Simulation summary

formula, space group, theory, result
CaAg2Au4, I4/mmm, r²SCAN, elastic constant (C11) 136 GPa; elastic constant (C12) 88.4 GPa; elastic constant (C13) 75.0 GPa; elastic constant (C33) 170 GPa; elastic constant (C44) 15.8 GPa; elastic constant (C66) 36.1 GPa
LaRhPdSn2, P4/nmm, r²SCAN, elastic constant (C11) 154 GPa; elastic constant (C12) 74.4 GPa; elastic constant (C13) 95.5 GPa; elastic constant (C33) 146 GPa; elastic constant (C44) 42.2 GPa; elastic constant (C66) 44.2 GPa
Na3Ga(HPO4)(PO4)(OH), C2/m, r²SCAN, elastic constant (C46) -5.2 GPa
CsAuTe3, C2/c, r²SCAN+rVV10, elastic constant (C11) 37.8 GPa; elastic constant (C12) 11.4 GPa; elastic constant (C13) 18.3 GPa; elastic constant (C22) 21.7 GPa; elastic constant (C23) 11.6 GPa; elastic constant (C33) 29.1 GPa
VWSi₄, C2/m, r²SCAN, elastic constant (C44) 215 GPa; elastic constant (C55) 194 GPa; elastic constant (C66) 223 GPa; elastic constant (C15) -3.6 GPa; elastic constant (C25) -23.4 GPa; elastic constant (C35) 67.0 GPa
Ti2Al3, Fdd2, r²SCAN, elastic constant (C11) 262 GPa; elastic constant (C12) 35.8 GPa; elastic constant (C13) 61.1 GPa; elastic constant (C22) 249 GPa; elastic constant (C23) 67.1 GPa; elastic constant (C33) 221 GPa
NiRh₆Ir₂, P1̄, r²SCAN, elastic constant (C11) 493 GPa; elastic constant (C12) 180 GPa; elastic constant (C13) 183 GPa; elastic constant (C22) 484 GPa; elastic constant (C23) 176 GPa; elastic constant (C33) 508 GPa
SiTe₂, P2₁/c, r²SCAN+rVV10, elastic constant (C44) 14.9 GPa; elastic constant (C55) 1.8 GPa; elastic constant (C66) 13.2 GPa; elastic constant (C15) 0.7 GPa; elastic constant (C25) 0.6 GPa; elastic constant (C35) -1.4 GPa
CrSiF₆, P1̄, r²SCAN+U, elastic constant (C44) 37.7 GPa; elastic constant (C55) 48.4 GPa; elastic constant (C66) 28.9 GPa; elastic constant (C14) 16.8 GPa; elastic constant (C15) -9.9 GPa; elastic constant (C16) 3.7 GPa
Mn₂ZrTaO₈, Cmmm, r²SCAN+U, elastic constant (C44) 114 GPa; elastic constant (C55) 62.0 GPa; elastic constant (C66) 43.0 GPa
ZnGeO₃, Amm2, r²SCAN, elastic constant (C11) 280 GPa; elastic constant (C12) 74.0 GPa; elastic constant (C13) 66.6 GPa; elastic constant (C22) 258 GPa; elastic constant (C23) 65.2 GPa; elastic constant (C33) 93.5 GPa
Y₇Pt₂Se₂, Imm2, r²SCAN, elastic constant (C44) 26.9 GPa; elastic constant (C55) 41.2 GPa; elastic constant (C66) 46.2 GPa